Computed values

formula, symmetry, system, method, remark, "(+3/+2) transition level above the valence band maximum under -2% biaxial (001) in-plane strain, for the lowest-energy orientation [eV]", "(+3/+2) transition level above the valence band maximum under +2% biaxial (001) in-plane strain, for the lowest-energy orientation [eV]"
diamond cubic Si, Fd-3m, "interstitial Sc, in its lowest form at each charge", HSE06, a charge isn't stable at this strain, -0.045, -0.073